Task: estimate the r2SCAN+rVV10 result for the (001) face of Ba2 Ir1 O4 (space group I4/mmm, tetragonal) (19.8 Å film).
Answer: work function 2.2 eV

Q: What does HISS give for the (010) surface of Fe2Zr3Si4 (space group C2/m) (7.8 Å film)?
A: The work function is 4.2 eV.

Task: estimate the hybrid DFT (HSE06) result for the (110) surface of Ti2TaNbC4 (space group P4mm) (4.4 Å film).
Answer: work function 3.4 eV

Q: What does DFT (r2SCAN) give for the (110) face of Bi1 Sn4 Te5 (space group I4/m, tetragonal) (7.0 Å film) (remark: doubtful)?
A: The work function is 3.8 eV.

Q: What does vdW-DF-C09 give for the (110) surface of RhCu4Al5 (space group P4/m) (18.6 Å film)?
A: The work function is 4.1 eV.

Task: estimate the SCAN+rVV10 result for the (0001) face of Ag2 Pt7 (space group P-31m, trigonal) (6.9 Å film).
Answer: work function 5.8 eV

Task: estimate the r2SCAN+SOC result for the (001) face of Hf1 In6 Ti5 (space group Immm, orthorhombic) (19.0 Å film).
Answer: work function 4.2 eV

Task: estimate the hybrid DFT (HSE06) result for the (110) face of Al1 Co1 Rh2 (space group Fm-3m, cubic) (4.2 Å film).
Answer: work function 4.7 eV